| formula | symmetry | theory | single-crystal elastic constant C44 [GPa] | VRH Poisson's ratio |
|---|---|---|---|---|
| TiV2MoO10 | P4mm | CHGNet 0.3.0 (machine-learned potential) | 16.89 | 0.291 |